Calculated properties

| compound | space group | system | experiment | functional | remark | result |
|---|---|---|---|---|---|---|
| magnesium metasilicate | R32 | uniaxial strain ∥ [1-100]: +1.2% | unstrained MgSiO3 (enstatite, Pbca): band gap = 8.8 eV (300 K, normal-incidence specular reflectance) | PBEsol+D3 | - | calculated Eg (direct) 4.875 eV |
| pyrophanite (MnTiO3) | R-3 | -4.5% biaxial strain in the (0001) plane | - | GGA-PBEsol | - | electron effective mass m* 1.73 mₑ |
| As2In4PSb | P3m1 | - | - | MACE-MPA-0+D3(BJ) (machine-learned potential) | - | cell volume per atom 29 A^3/atom |
| beta-silicon nitride | P63/m | starting from the P63/m structure | Si3N4 (c (cubic), Fd-3m): band gap = 4.8 eV | GGA-PBEsol | - | calculated Eg (direct) 4.379 eV |
| GeS4SbSc | R3m | - | - | rev-vdW-DF2 | - | enthalpy of formation -0.9 eV atom⁻¹ |
| CeZr | R-3m | ε_biax = +1.5% in the (0001) plane | - | GGA-PBEsol | - | cell parameter a 3.255 Å; c 15.93 Å; mass density 7.883 g cm⁻³; mean nearest-neighbour distance 3.253 Å; shortest Ce nearest-neighbour distance 3.253 Å; largest Ce–ligand distance in the first coordination shell 3.255 Å |
| HgS2Se2Zn3 | Pmm2 | - | - | HSE06@PBE | - | calculated band gap 1.5 eV |
| bismuth telluride | - | atomically thin sheet, +1.5% in-plane biaxial strain | - | HSE06+D4 | - | calculated band gap 1.3 eV |
| zinc telluride | P6422 | - | ZnTe (zincblende, F-43m): density = 5.65 g/cm³ (300 K) | GGA-PBE | - | mass density 6.068 g cm⁻³; mean nearest-neighbour distance 2.707 Å; cell parameter a 4.336 Å; c 9.731 Å; minimum distance from Zn to any other atom 2.707 Å |
| CdS2Se2Zn3 | Cmm2 | (100) in-plane biaxial strain of +2.4%, no out-of-plane cell relaxation | - | GGA-PBE | - | mean nearest-neighbour distance 2.469 Å; shortest Zn nearest-neighbour distance 2.422 Å; largest Zn–ligand distance in the first coordination shell 2.523 Å |
| cubic Cl3KPb | - | - | - | GGA-PBEsol | - | enthalpy of formation -1.4 eV atom⁻¹ |
| Sn2Sr | P6/mmm | - | - | SCAN | doubtful | average electron speed at the Fermi level 7.314 10⁵ m/s |